Calculated properties

crystal & theory & remark & Ti-N bond length in the transition state (breaking bond) [Å] & forming N-H bond distance at the TS [Å] & abs(ν$_{imag}$) at the TS, rigid slab [cm⁻¹] & Bader charge on the adsorbate in the transition state (net) [e] & zero-point energy contribution to the forward activation barrier [eV] \\
\hline
reaction Ti(N(CH3)2)3Cp(NH)* + H* → Ti(N(CH3)2)2Cp(NH)* + HN(CH3)2* on N/Ti-terminated TiN(100) & rev-vdW-DF2 & a lower path, on which other bonds change too, may exist & 2.75 & 2.35 & 44 & -0.87 & 0.09 \\